Computed values

According to r²SCAN, FeSi₂ (iron disilicide) in P4/mmm, #123 (remark: the magnetic order is undecided) has a largest atom-resolved magnetic moment of 0.18 μ_B, a J_s of 0.05 T, a magnitude of the spin polarisation of the Fermi-level density of states of 73 % and a min(E_non-FM) − E_FM of 0.0 meV per magnetic atom.
At the r²SCAN level, AgP2 in P21/c shows a ρ of 4.96 g/cm³, a decomposition energy ΔE_d (compound minus competing phases) of 0 meV atom⁻¹ and a cohesive energy per atom of 3.26 eV/atom. Experiment gives it a density of 5.01 g/cm³.
According to r²SCAN, for the best-conducting or the mean polarisation, Li₂CuAl in F4̄3m, #216 has a first plasmon energy E_p (best-conducting or mean polarisation) of 2.93 eV.
According to r²SCAN, of the electrons alone, at long wavelengths, Hg2WO4 in C2/c has a birefringence of 0.487 and an optical refractive index of 2.419.
According to r²SCAN+rVV10, MgSiF₆ (magnesium hexafluorosilicate) in R3̄, #148 has a ρ of 3.21 g/cm³, a decomposition energy ΔE_d (compound minus competing phases) of -73 meV atom⁻¹ and a cohesive energy per atom of 5.14 eV/atom.
At the r²SCAN level, LaRuP in Pnma, #62 shows a spin polarization of the current (negative for minority spin) of 0.0 %.
According to r²SCAN, BaHgSn in P6₃/mmc, #194 has a ρ of 7.38 g/cm³, a decomposition energy ΔE_d (compound minus competing phases) of -28 meV atom⁻¹, a cohesive energy per atom of 2.62 eV/atom and a N(E_F) of 0.07 per eV per atom.
At the r²SCAN, of the electrons alone, at long wavelengths level, TiPN₃ in Cc, #9 shows an optical refractive index of 2.385 and a birefringence of 0.371.
According to r²SCAN, Na₂Sr₂Pd in I4/mmm, #139 has a largest atom-resolved magnetic moment of 0.03 μ_B, a J_s of 0.02 T and a magnitude of the spin polarisation of the Fermi-level density of states of 8 %.
According to HSE06, on the structure from r²SCAN, of the electrons alone, at long wavelengths, K2Mg(CO3)2 in R-3m has a birefringence Δn calculated with HSE06 of 0.149 and a n_HSE06 of 1.559.
According to r²SCAN+rVV10, YAlCO in R3̄m, #166 has a net spin moment of 0.00 μB/atom.
At the r²SCAN with independent particles and HSE06's gap, at long wavelengths level, Cu₂MoTe₄ in I4̄2m, #121 (gap: HSE06, wavelength: 589, thickness: 500) shows a static refractive index in the independent-particle approximation of 3.43 and a zero-frequency birefringence at the independent-particle level of 0.206.